| crystal | space group | functional | result |
|---|---|---|---|
| CsAg2SnCl8 | P-1 | r²SCAN+rVV10 | Vzz at the Sn nucleus 2.77 ×10²¹ V/m²; Sn quadrupolar asymmetry parameter ηQ 0.92 |
| TaRh2Pt | P4/mmm | r²SCAN | average Bader volume per Ta atom 12.0 Å3; average Bader volume per Rh atom 14.9 Å3; average Bader volume per Pt atom 17.2 Å3 |
| Pd8In2P | Immm | r²SCAN | enthalpy of formation -0.50 eV per atom |
| LaFeIrSi2 | I-4m2 | r²SCAN | single-crystal elastic constant C11 226 GPa; single-crystal elastic constant C12 96.1 GPa; single-crystal elastic constant C13 78.6 GPa; single-crystal elastic constant C33 143 GPa; single-crystal elastic constant C44 95.6 GPa; single-crystal elastic constant C66 67.3 GPa |